r²SCAN gives a (10-10) film of Sc<sub>3</sub>Ru<sub>2</sub>Ir (about 8 Å thick ({211} on the underlying cubic axes)) a DOS within ~0.2 eV of E<sub>F</sub> of 0.567 states/eV per atom.